First-principles data

r2SCAN run on TaO2 in I4_1/a, no. 88 finished: rms thermal displacement of Ta atoms parallel to c at 298 K = 0.053 angstrom, Ta RMS displacement ⊥ c at 298 K = 0.055 angstrom, rms thermal displacement of O atoms parallel to c at 298 K = 0.072 angstrom, O RMS displacement ⊥ c at 298 K = 0.078 angstrom
r2SCAN+U and HSE06 run on BaCo2(PO4)2·H2O in C2, no. 5 (remark: has imaginary modes) finished: high-frequency dielectric constant = 2.85, index of refraction = 1.69, birefringence = 0.023, below-bandgap Fresnel reflectance = 0.065, electronic polarizability = 17.1 Å³ per formula unit, highest infrared-active longitudinal optical mode frequency = 3681 cm⁻¹
r2SCAN run on double perovskite Sr2MgOsO6 finished: rms vibrational amplitude of strontium along a single axis at T = 0 K = 0.042 angstrom, rms vibrational amplitude of magnesium along a single axis at T = 0 K = 0.047 angstrom, rms vibrational amplitude of osmium along a single axis at T = 0 K = 0.026 angstrom, rms vibrational amplitude of oxygen along a single axis at T = 0 K = 0.060 angstrom
r2SCAN with spin–orbit coupling run on Zn2GeSiN4 in I-4, no. 82, p-type carriers finished: S at carrier concentration 1e+18 cm⁻³ and T = 900 K = 865 uV/K, S at carrier concentration 1e+19 cm⁻³ and T = 900 K = 667 uV/K, S at carrier concentration 1e+20 cm⁻³ and T = 900 K = 469 uV/K, S at carrier concentration 1e+21 cm⁻³ and T = 900 K = 271 uV/K